Computed values

| Crystal | Theory | Lowest optical phonon at the zone centre (negative if imaginary) [cm⁻¹] |
|---|---|---|
| gray antimony (Sb) | vdW-DF3-opt2 | 103.0 |